DFT results

crystal, symmetry, functional, remark, formation energy [eV/atom]
tetragonal calcium cadmium molybdenum oxide CaCdMo₂O₈, I4̄, DFT-PBE, doubtful: it includes the strain energy of another functional's geometry, -2.08